Compound; Symmetry; Functional; Cell volume per atom [Å3/atom]
Nb₃VNi₄; I4mm; r²SCAN; 14
In₂SnBi₂; C2/m; GGA-PBEsol; 28